Computed values

## Ga vacancy near the interface of SiO2 on the polar faces of Al0.25Ga0.75N, 5.8 Å into the Al0.25Ga0.75N from interface 1, the metal face, (0001), of Al0.25Ga0.75N against SiO2, site bonded to 4 N
HISS results
remark: one site in one model; a metastable level in HSE06; a broken-symmetry spin state; the same calculation in HSE06 missed its lab check
trap energy E_T − E_V for the +1/0 transition, with respect to the Al0.25Ga0.75N valence band: 1.42 eV

## Ga vacancy near the interface of Si3N4 on the polar faces of Al0.25Ga0.75N, 5.8 Å into the Al0.25Ga0.75N from interface 1, the metal face, (0001), of Al0.25Ga0.75N against Si3N4, site bonded to 4 N
r2SCAN meta-GGA results
remark: one site in one model; the defect moves or rebonds away from this site; the same calculation in HSE06 missed its lab check
trap energy E_T − E_V for the +3/+2 transition, with respect to the Al0.25Ga0.75N valence band: 0.61 eV
trap energy E_T − E_V for the +2/0 transition, with respect to the Al0.25Ga0.75N valence band: 0.37 eV